Formula & Functional & Spin multiplicity M of the ground electronic state \\
\hline
gaseous MoH2(EtCp)(HCOO) & ωB97M-V//ωB97X-D3(BJ) & 1 \\